Computed values

Al1 Ga1 In1 N3(010) surface (Cm, no. 8), 4.9 Å thick layer | PBEsol | electron affinity 4.32 eV
B1 In1 P2(112̄0) surface (R3m, no. 160), 5.4 Å thick layer | PBE | electron affinity 4.17 eV
ordered AlAs₀.₅Sb₀.₅(112̄0) surface (R3m, no. 160), 8.4 Å thick layer | LDA | electron affinity 4.27 eV
germanane (germanium monohydride) (P3̄m1, no. 164), 2D slab, N = 2 layers | rev-vdW-DF2 | electron affinity 4.16 eV
As1 Ge1 Se1 (Pnna, no. 52), 2D slab, N = 2 layers | LDA | electron affinity 4.26 eV
Ge2 N2 O1(010) surface (Cmc2₁, no. 36), 11.7 Å thick layer | HSE06@PBE | electron affinity 4.62 eV
lead(II) oxide (PbO) (P4/nmm, no. 129), 2D slab, N = 4 layers | LDA | electron affinity 3.29 eV
Ba1 Pb1 S1 Se1(112̄0) surface (R3m, no. 160), 9.0 Å thick layer | rSCAN | electron affinity 2.12 eV
Cd2 S3 Zn1(100) surface (C2, no. 5), 12.0 Å thick layer | r2SCAN | electron affinity 4.14 eV
Bi1 In1 Se3 (C2/m, no. 12), 2D slab, 1-layer slab | r2SCAN+D3(BJ) | electron affinity 5.10 eV
AgSO3F (C2/m), sheet, 1 layer | HSE06@PBE | electron affinity 4.02 eV
strontium fluoride (SrF₂), (111)-oriented film, around 10 angstroms thick, outermost fluorine swapped out for hydrogen | PBE | electron affinity 1.21 eV
Ga4AsSb3 (Cm), (010) surface, 10.6 Å film | r2SCAN | electron affinity 4.04 eV
Al3 As4 In2 P1(010) surface (Imm2, no. 44), 4.1 Å thick layer | PBEsol | electron affinity 3.69 eV
Sn3PbO4, neutral Sn vacancy (site 1 of 2) in a sheet, 32-atom cell | PBEsol (remark: doubtful) | electron affinity 4.99 eV
Ga1 In1 Mg1 O4(112̄0) surface (R3m, no. 160), 8.4 Å thick layer | r2SCAN | electron affinity 3.84 eV
MgSb2O6 (P42/mnm), (100) surface, 7.1 Å film | r2SCAN | electron affinity 6.23 eV
SnSSe (P3m1), sheet, 2 layers | PBE0@PBE | electron affinity 4.99 eV
aluminum monotelluride (AlTe), 2D slab | PBEsol | electron affinity 3.34 eV
tolbachite (copper(II) chloride), 2D slab, 1-layer slab | PBE+D3(BJ) | electron affinity 6.37 eV
Cd1 Se1 Te1 Zn1(112̄0) surface (R3m, no. 160), 15.3 Å thick layer | r2SCAN | electron affinity 4.14 eV
α-cristobalite germanium dioxide(001) surface (P4₁2₁2, no. 92), 12.6 Å thick layer | r2SCAN | electron affinity 5.65 eV
germanium selenide (GeSe), 2D slab | SCAN | electron affinity 3.33 eV
barium hydride chloride (BaHCl) (P4/nmm, no. 129), (100)-oriented surface, 10.9 Å thick layer | PBEsol | electron affinity 1.26 eV